Calculated properties

compound	symmetry	case	theory	remark	ΔE_sub [eV]
GaAl2BAs4	Pmm2	Ge_Ga defect, 1 of 4 replaced	LDA	doubtful: it includes the strain energy of another functional's geometry	1.25
Cd3In2GeO8	P1	Sb substituting for Cd (site 1 of 3), 1 in 6	BLYP	doubtful: it includes the strain energy of another functional's geometry	0.34